DFT results

MnCo2Sn3 [Cmmm]
functional: r2SCAN meta-GGA
theoretical band-gap energy: 0.00 eV

bismuth orthotantalate [Pnna]
functional: HSE06 (on a learned potential's structures, which DFT didn't relax again where its forces were small, with any size correction from that potential's own relaxations, and in HSE06's lattice)
remark: here with no correction for the supercell's size
lowest barrier to long-range interstitial Cu migration with the HSE06 hybrid functional: 0.647 eV

CaCu$_4$P$_2$ [P4$_2$/mnm]
functional: r2SCAN+rVV10
theoretical band-gap energy: 0.00 eV

TiFeAl [Amm2]
functional: r2SCAN meta-GGA
minimum site-exchange energy of two unlike atoms: 0.04 eV

PtSi$_2$ (101) [Pnnm]
functional: PET-MAD, on structures that it relaxed and DFT didn't
remark: on (101), next to Pt
dissociative adsorption barrier of gas-phase H$_2$ (MLIP, on MLIP-relaxed structures): 0.48 eV
transition-state energy for H$_2$ dissociation (MLIP energies and geometries): 0.48 eV

MnCo$_3$B$_4$ (012) [Pm]
functional: RPBE
H adsorption energy (RPBE): -0.35 eV
Cl adsorption energy (RPBE): -0.60 eV
hydrogen adsorption energy minus chlorine adsorption energy calculated with the RPBE functional: 0.25 eV

Zn$_{15}$FeHf$_{16}$O$_{48}$ [P1]
functional: r2SCAN meta-GGA
cell volume per atom: 11.7 A^3/atom

Mg$_4$Ti$_5$SnO$_{16}$ (11$\bar{2}$) [Cm]
functional: r2SCAN meta-GGA
surface energy σ: 1.18 J m⁻²

GdRhTe [Pnma]
functional: r2SCAN meta-GGA
formation energy per atom: -1.10 eV/atom

Mg$_3$PtAl$_3$Ge$_2$ [P$\bar{6}$2m]
functional: r2SCAN meta-GGA
minimum site-exchange energy of two unlike atoms: 1.01 eV

SrW2O6 [C2/m]
functional: the study of doping limits (r2SCAN, against HSE06's band edges)
depth of the n-type pinning level below the bottom of the conduction band: -0.13 eV
p-type doping limit above the VBM: 1.03 eV

Hf$_3$ZnN (130) [Cmcm]
functional: r2SCAN meta-GGA
WF: 3.92 eV

monoclinic iron(III) arsenate
functional: r2SCAN+U
net magnetization: 0.00 μB/atom

Sr$_3$Zn$_2$Bi$_4$ [C2/m]
functional: r2SCAN+rVV10
cell volume per atom: 31.2 A^3/atom

molybdenum sesquioxide (0001) [R$\bar{3}$c]
functional: r2SCAN+U
IP: 4.66 eV

NdPdZn [P$\bar{6}$2m]
functional: r2SCAN meta-GGA
formation energy per atom: -0.71 eV/atom

HfRh$_3$C (111) [Pm$\bar{3}$m]
functional: r2SCAN+rVV10
surface energy σ: 1.43 J m⁻²

In$_6$ReO$_{12}$ [R$\bar{3}$]
functional: HSE06 hybrid DFT
theoretical minimum direct energy gap: 1.56 eV
calculated density: 7.61 g/cm^3
energy above the convex hull of competing phases: 46 meV per atom

CdInAlO$_4$ (110) [Imma]
functional: r2SCAN meta-GGA
remark: with the H2O split
adsorption energy E$_{ads}$ of H$_2$O on a surface metal or metalloid cation: -1.02 eV
cation-site adsorption energy of H$_2$O relative to that of NH$_3$: -0.07 eV

KDyZnSe$_3$ [Cmcm]
functional: HSE06 hybrid DFT
remark: 4f levels left out
theoretical band-gap energy: 2.98 eV

C$_4$H$_{10}$ONBr [P2$_1$/c]
functional: r2SCAN+rVV10
formation energy per atom: -0.32 eV/atom

kusachiite (copper bismuthate), (001) facet
functional: r2SCAN meta-GGA
surface energy σ: 0.47 J m⁻²

La$_7$Ag$_8$RhO$_{16}$ [R$\bar{3}$m]
functional: B3LYP
formation energy per atom: -2.21 eV/atom

Ba$_8$Sr$_8$Ca$_8$Mo$_7$SeO$_{48}$ [F$\bar{4}$3m]
functional: HSE06 hybrid DFT
theoretical band-gap energy: 3.50 eV

CuGeSiAs$_3$ (20$\bar{1}$) [Cm]
functional: RPBE
O adsorption energy (RPBE): 0.16 eV
CO adsorption energy (RPBE): -0.38 eV
difference in adsorption energy (O minus CO) calculated with the RPBE functional: 0.54 eV

HgCd3Se4 [P-43m], (100) surface
functional: r2SCAN+rVV10
surface energy σ: 0.56 J m⁻²

SrAuAs [P6$_3$/mmc]
functional: r2SCAN+rVV10
calculated density: 8.18 g/cm^3
energy above the convex hull of competing phases: -122 meV per atom
crystal binding energy relative to isolated atoms: 3.99 eV/atom
DOS at the Fermi level: 0.03 per eV per atom

Nb$_5$In [C2/m]
functional: r2SCAN meta-GGA
calculated density: 8.64 g/cm^3
energy above the convex hull of competing phases: 71 meV per atom
crystal binding energy relative to isolated atoms: 5.75 eV/atom
DOS at the Fermi level: 0.99 per eV per atom

Au$_2$TeS [Cm], start: r²SCAN
functional: GW (G0W0@r2SCAN)
theoretical band-gap energy: 0.45 eV

Gd$_8$Lu$_7$VO$_{24}$ [P$\bar{1}$]
functional: r2SCAN meta-GGA
formation energy per atom: -3.67 eV/atom

NbGaSi [Cmcm]
functional: r2SCAN+rVV10
calculated density: 6.90 g/cm^3
energy above the convex hull of competing phases: -2 meV per atom
crystal binding energy relative to isolated atoms: 5.38 eV/atom
DOS at the Fermi level: 0.22 per eV per atom

Ca$_5$PbGe$_2$ [I4/mcm]
functional: r2SCAN+rVV10
net magnetization: 0.00 μB/atom